DFT results

DFT-HSE06 predicts that B on Si's site next to interstitial Fe in diamond cubic Si (space group Fd-3m) (charge 0, spin 3/2, about C3v symmetry, nucleus: Si with 4 Si at 2.36 to 2.39 Å and 1 Fe at 2.81 Å, 2.81 Å from the atom with the most spin, mean of 3 alike) (remark: the isotropic part lacks core polarization) has a ²⁹Si isotropic hyperfine coupling constant of -6.67 MHz and an anisotropic ²⁹Si hyperfine constant b (A∥ = a + 2b) of 0.83 MHz.
DD-PBE0 on HSE06 geometries gives the H–vacancy complex (H_i–V_N) in sinoite (disilicon dinitride oxide) (charge -1, spin 1/2, about C1 symmetry, nucleus: Si with 1 O at 1.63 Å and 3 N at 1.72 to 1.73 Å, 3.13 Å from the atom with the most spin) (remark: this charge is never the stable one; the isotropic part lacks core polarization) a ²⁹Si isotropic hyperfine coupling constant of -46.3 MHz and an anisotropic ²⁹Si hyperfine constant b (A∥ = a + 2b) of -2.89 MHz.
r2SCAN on HSE06 geometries gives the vacancy–F complex (VSi–FC) in 4H-carborundum (space group P63mc, No. 186) (4H polytype, charge +1, spin 1, on the hexagonal site of Si and the quasi-cubic site of C, about Cs symmetry, nucleus: Si with 4 C at 1.83 to 1.90 Å, 1.83 Å from the atom with the most spin, mean of 2 alike, the lower in isotropic coupling's size of 2 such) (remark: the isotropic part lacks core polarization) a ²⁹Si isotropic hyperfine coupling constant of 9.98 MHz and an anisotropic ²⁹Si hyperfine constant b (A∥ = a + 2b) of -0.57 MHz.
DFT-HSE06 gives a Ti-on-Si substitution (TiSi) in beta-trisilicon tetranitride (charge -2, spin 1, about Cs symmetry, nucleus: Si with 4 N at 1.67 to 1.76 Å, 3.32 Å from the atom with the most spin, mean of 2 alike) (remark: the isotropic part lacks core polarization) a ²⁹Si isotropic hyperfine coupling constant of -14.6 MHz and an anisotropic ²⁹Si hyperfine constant b (A∥ = a + 2b) of -0.56 MHz.
PBEsol on HSE06 geometries predicts that the vacancy–F complex (VO–FO) in alpha-quartz silicon(IV) oxide (space group P3221, No. 154) (charge 0, spin 1/2, about C1 symmetry, nucleus: Si with 2 O at 1.65 Å and 1 Si at 2.40 Å, part of the defect and with the most spin) (remark: the isotropic part lacks core polarization) has a ²⁹Si isotropic hyperfine coupling constant of -570 MHz and an anisotropic ²⁹Si hyperfine constant b (A∥ = a + 2b) of -64.0 MHz.